First-principles data

| Compound | Symmetry | Case | Functional | Work function [eV] |
|---|---|---|---|---|
| VTi₂CN₂ (11-20) surface | P3m1 | 4.4 Å thick film | DFT (LDA) | 4.1 |
| Fe2CoO3 | - | (001) film, about 13 Å thick, with Mn for the outermost Fe | DFT-PBEsol | 3.4 |
| B20 manganese monosilicide (001) surface | P2₁3 | 6.7 Å thick film | DFT (LDA) | 4.6 |
| Al₂Y₃ (100) surface | P4₂/mnm | 8.2 Å thick film | DFT-r2SCAN | 3.3 |